Calculated properties

| Crystal | Space group | Theory | net magnetization [Bohr magnetons per atom] |
|---|---|---|---|
| rhombohedral RbNi2S3 | R-3m, rhombohedral | r2SCAN+rVV10 | 0.00 |
| tetragonal Ra2PbMoO6 | I4/m, tetragonal | r2SCAN | 0.00 |
| tetragonal Lu2Mn2FeGaSi4 | P4/mnc, tetragonal | r2SCAN | 0.00 |
| orthorhombic LaPtTe | Pnma, orthorhombic | r2SCAN+rVV10 | 0.00 |
| monoclinic AlThTaO6 | Cm, monoclinic | r2SCAN | 0.00 |
| tetragonal Mn6GaGe | I-4m2, tetragonal | r2SCAN | 0.00 |
| orthorhombic U3Ir4Ge4 | Immm, orthorhombic | PBEsol | 0.00 |
| tetragonal BaHI (barium hydride iodide) | P4/nmm, tetragonal | r2SCAN | 0.00 |
| rhombohedral YBiTe3 | R3m, rhombohedral | r2SCAN+rVV10 | 0.00 |
| orthorhombic Y2Pt3Be2 | Pbam, orthorhombic | r2SCAN | 0.00 |
| orthorhombic BaUO4 (barium uranate) | Pbcm, orthorhombic | r2SCAN | 0.00 |
| RuRh6B3 | P63mc | r2SCAN | 0.00 |